| Compound | Symmetry | System | Method | Remark | Result |
|---|---|---|---|---|---|
| Ga₂AlSb₃ | Imm2 | - | GGA-PBEsol | - | volume 28.7 Å³/atom |
| Re2C | P63/mmc | neutral C vacancy, 24-atom cell | r²SCAN | - | mean outward shift of the defect site's first shell of neighbours -0.005 Å; largest shift of a host atom 0.030 Å |
| Ta₃CN₂ | Ama2 | - | PET-OMat-S (machine-learned potential) | - | formation energy -0.90 eV/atom |
| Li₂MnV₃O₈ | R3 | neutral Vac_O (next to 1 Mn and 3 V), 28-atom host supercell, chemical potentials taken from the elemental phases | GGA-PBEsol | doubtful: it includes the strain energy of another functional's geometry | formation energy 5.00 eV |